Calculated properties

formula  case  theory  remark  result
homogeneous gas-phase step Cu(Me-amd) + Cl ⟶ Cu(CH₃NC(CH₃)NCH₂) + HCl, with Me-amd = N,N'-dimethylacetamidinate  Me-amd: N,N'-dimethylacetamidinate  PW6B95-D3(BJ)//ωB97X-D3(BJ)  the same calculation in ωB97M-V missed its lab check on transition metals' reaction enthalpies  reaction enthalpy ΔHr (298 K) -107.8 kJ mol⁻¹
cubic diamond (carbon)  substitutional Re dopant, charge 0, spin 1/2, about D2d symmetry, nucleus: Re with 12 C at 1.85 to 2.60 Å, part of the defect and with the most spin  r²SCAN on HSE06 geometries  -  N↑ − N↓ in the atom's Voronoi cell 0.704 electrons
(2×1)-reconstructed Si₀.₅Ge₀.₅(100) surface with each dimer atom terminated by one fluorine atom  etch step (*Ge)(*Si)SiF2 + F2(g) → (*Ge)SiF3 + *SiF (F2 breaking the Si-Si back bond; once the site has reacted with 1 F2), the Si atom with initial neighbours F 1.59 Å, F 1.59 Å, Si 2.34 Å, Ge 2.38 Å, cleaving its 2.34 Å bond, 1.22 nm² slab cell  HSE06-D3(BJ)//r²SCAN+rVV10  its k-points omit Γ, so the gap may be too wide; one random arrangement of the alloy  calculated initial thin-slab band gap including surface states 1.90 eV; vacuum-aligned HOMO level of the starting slab -7.38 eV; lowest unoccupied orbital energy of the initial slab on the absolute vacuum scale -5.48 eV; calculated band gap Eg of the thin slab after reaction (surface states included, any gas-phase product removed) 2.07 eV; E_HOMO − E_vac of the slab (after the step, any gaseous product desorbed) -7.44 eV; slab LUMO energy vs. vacuum after reaction, with any gas-phase product removed -5.38 eV
silicon-I  Al–Te defect pair (Al_Si–Te_Si), lowest formation energy configuration for each q  DD-r²SCAN  -  minimum principal component of the elastic dipole tensor for q = 0 (positive = expansive) 6.2 eV; intermediate eigenvalue of the elastic dipole tensor in charge state 0 (positive for lattice expansion) 11.9 eV; P1 in the 0 charge state (elastic dipole principal values ordered P1 ≥ P2 ≥ P3, positive for dilatation of the crystal) 11.9 eV
amorphous oxide with a metal composition of In:Ga:Zn = 3:1:1  O atom (bonded to 4 In; 2.95 Å from the defect) at an O vacancy (charge +2; the missing O was bonded to 2 In, 1 Ga and 1 Zn; nearest metals Zn at 2.3 Å, In at 2.5 Å, In at 2.7 Å, Ga at 2.9 Å and In at 3.1 Å)  LAK on r²SCAN geometries  such values missed their lab check; a learned potential made the glass  C_Q (e²qQ/h) of ¹⁷O 1.82 MHz
oxygen-doped 4H-SiC (P6_3mc) containing 3.0×10²¹ cm⁻³ of substitutional O_C (6.25% of that sublattice)  dopants neutral and periodically repeated, site with 4 Si nearest neighbours (hexagonal), cell held at the undoped r2SCAN lattice, Wyckoff site symmetry m, SOC off  TASK on r²SCAN geometries  not checked against measurements  calculated bandgap of the undoped material 2.955 eV
dissociation of adsorbed CH₃CH(CH₃)OH into adsorbed CH₃CH(CH₂)OH and H on C₆H₆-precovered Mo(110) (1.7 C₆H₆ per nm²)  slab cell with a surface area of 1.75 nm²  harmonic transition-state theory on optB88-vdW//rev-vdW-DF2  the same calculation in rev-vdW-DF2 missed its lab check on clean surfaces' barriers; may be too fast, as any rise to the separated fragments isn't counted  lg(k_fwd/s⁻¹) at 200 °C 3.3; lg(k_fwd/s⁻¹) at 300 °C 4.8; lg(k_fwd/s⁻¹) at 400 °C 6.0
bixbyite indium oxide  N–Si defect pair (N_O–Si_In), charge +4, C1 symmetry, local vibrational mode: the 2nd highest of 6 found about its light atoms, mainly a stretch of O-Si  HSE06 at r²SCAN's lattice  its lab check passed, but had no case like this; the defect has a further local mode, which wasn't calculated  vibrational frequency in the harmonic approximation 992 cm-1
process Hf(NH₃)Cl(a) → Hf(HCl)(NH₂)(a) at the Hf/N-terminated HfN(100) surface  -  r²SCAN+rVV10//rev-vdW-DF2  the same calculation in rev-vdW-DF2 missed its lab check; the path's real top is probably higher; probably too high; only an estimate, as no saddle converged; a reactant or product has no intact minimum  ETS − EIS, with the adsorbed reactant as initial state 1.81 eV
the aqueous equilibrium [Pt(OH)4(H2O)2] + C2H4O2 ⇌ [Pt(C2H3O2)(OH)3(H2O)2] + H2O  ligand, in any protonation state: acetate  ωB97M-V/SMD//B3LYP-D4 with no outer waters  not checked against measurements, and ωB97M-V/SMD's mean absolute error on binding constants is 9.3 log units  common logarithm of the reaction equilibrium constant at 25 °C 6.1; ΔG°_rxn(25 °C) -34.9 kJ mol⁻¹
wurtzite ZnO with Sc on 8.33% of the cation sites and compensating vacancies on 4.17% of the cation sites  stress-free, one quasi-random Zn42Sc4O48 cell, uniform polarization reversal through the layered hexagonal structure  HSE06 on r²SCAN+rVV10 geometries  not checked against measurements  energy barrier to polarisation reversal, ΔEb 73.2 meV per formula unit
4-atom niobium nucleus on the clean RuAl(110) surface  best structure from the search, no reaction with the substrate  RPBE  the same calculation in r2SCAN+rVV10 missed its lab check  Eb = [n E_adatom/slab − E_cluster/slab − (n − 1) E_slab]/n 0.00 eV; energy cost of splitting off one atom as an isolated adatom 0.13 eV; E_form per atom (vs. bulk metal) 0.51 eV; average binding energy per atom of the supported cluster, free-atom reference (positive = bound) 5.87 eV; dissociation energy into adsorbed 2-atom and 2-atom clusters 0.97 eV